DFT results

| Crystal | Space group | System | Theory | Remark | r²SCAN adsorption energy difference ΔE_H* − ΔE_S* [eV] |
|---|---|---|---|---|---|
| YPt6O8 | Pm-3 | slab: large | r2SCAN | +0.62 eV and −0.62 eV on other faces | 0.30 |